| crystal | space group | system | theory | remark | result |
|---|---|---|---|---|---|
| Cu₂MnNi | I4̄m2 | (100) surface, slab thickness = 7.2 Å | r²SCAN+rVV10 | - | density of states within about 0.2 eV of the Fermi level 0.387 states/eV per atom; spin polarisation near the Fermi level -17.01 %; largest spin moment on one atom 4.197 μB |
| Mo₂Ta₃ | I4/mmm | (110) surface, slab thickness = 4.5 Å | DFT-r2SCAN | doubtful | density of states within about 0.2 eV of the Fermi level 1.003 states/eV per atom |
| BaCaSb | P4/nmm | (100) surface, slab thickness = 7.4 Å | DFT-HSE06 | - | density of states within about 0.2 eV of the Fermi level 0.794 states/eV per atom |
| InTe₄Y₅ | - | (001)-oriented film, ca. 9 Å thick, in the ordered crystal's own setting | DFT-HSE06 | - | density of states within about 0.2 eV of the Fermi level 0.319 states/eV per atom |